First-principles data

Within ωB97M(2)//PBE0-D3(BJ), the gas-phase reaction WF3(OH)3 → WF2(OH)3 + F is found to have a bond dissociation enthalpy (BDE) at 298 K of 454.2 kJ mol⁻¹. an isolated system of one neutral phosphorus atom and one neutral calcium atom (lowest electronic state found, relative to the separate atoms) was studied in scalar-relativistic PBE0 (remark: not checked against measurements), where its interatomic potential energy U(r) at r = 1 Å equals 80.74 eV, its interatomic potential energy U(r) at r = 1.1 Å equals 51.40 eV, its interatomic potential energy U(r) at r = 1.2 Å equals 33.11 eV, its interatomic potential energy U(r) at r = 1.3 Å equals 21.74 eV, its interatomic potential energy U(r) at r = 1.4 Å equals 14.58 eV and its interatomic potential energy U(r) at r = 1.5 Å equals 9.882 eV. An O atom (neighbours Ga at 1.83 Å (which has 4 O), Zn at 1.91 Å (3 O), In at 2.14 Å (6 O)) in low-density non-crystalline InGaZnO4 (mass density 5.24 g/cm³) (defect-free, quenched sample 3) was studied in HSE06 ΔSCF on r²SCAN geometries (remark: not checked against measurements; a learned potential made the glass), where its O 1s core-level binding energy shift relative to the O average in the defect-free film equals 0.12 eV. Within ωB97M-V//ωB97X-D3(BJ), the gas-phase dissociative electron attachment e⁻ + SnEtCl2 → SnEtCl + Cl⁻ (remark: not checked against measurements) is found to have a thermochemical threshold E_th(0 K) of -0.96 eV.